Computed values

formula	case	method	remark	DOS at the Fermi level in cation layer 7 [per eV per cation]	DOS at the Fermi level in cation layer 8 [per eV per cation]
orthorhombic (Pca2_1) Hf0.5Zr0.5O2(001) ferroelectric capacitor with W(110) electrodes at zero bias	8 cation planes thick, ordered alloy, bcc W strained to fit the film, abrupt single-domain model, polarization counted from cubic fluorite, with Y in place of all the outermost cations and 1/2 O removed for each outermost cation at its top interface, polarized away from the top interface, planes counted from the interface that the polarization points away from	r2SCAN+rVV10	not checked against measurements	0.0090	0.22
metal-ferroelectric-metal stack of (001)-oriented Pca2_1 Hf0.5Zr0.5O2 and Si-terminated CoSi2(001) at zero bias	8 cation planes thick, ordered alloy, fluorite-type CoSi2 strained to fit the film, abrupt single-domain model, polarization counted from cubic fluorite, with 1 O removed for each outermost cation at its top interface, polarized away from the top interface, planes counted from the interface that the polarization points away from	r2SCAN+rVV10	not checked against measurements; the electrode is strained by up to 5.1%	0.0040	0.14